formula & space group & functional & total magnetic moment per atom [μB per atom] \\
\hline
BaCeP2 & Fd-3m & r²SCAN+rVV10 & 0.0 \\
Bi4 Ti1 & P4/mcc & r²SCAN+rVV10 & 0.0 \\
rhombohedral perovskite BaCeO3 & - & r2SCAN & 0.0 \\
Hg1 Mn2 O9 Sr4 & P321 & r²SCAN+U & 0.0 \\
Li1 N7 Ti6 & R-3 & r2SCAN & 0.0 \\
YCuSn & P63mc & r2SCAN & 0.0 \\
InAlO2 & Fd-3m & r2SCAN & 0.0 \\
LiCu2O3 & Pmmn & r2SCAN & 0.0 \\
Cd4GeTeS5 & Cc & r2SCAN & 0.0 \\
Al4 Au1 Ge2 La1 & R-3m & r2SCAN & 0.0 \\
B1 Ta4 Te4 & Pbam & rev-vdW-DF2 & 0.0 \\
Lu6 O12 Te1 & R-3 & HSE06 & 0.0 \\
La1 Sb1 Si1 & Cmcm & r2SCAN & 0.0 \\
Cu3 S2 Se2 & I213 & r2SCAN & 0.0 \\
Cu5 Ni1 Zn2 & I4/mmm & r2SCAN & 0.0 \\
As1 Sc2 Te1 & P63/mmc & r²SCAN+rVV10 & 0.0 \\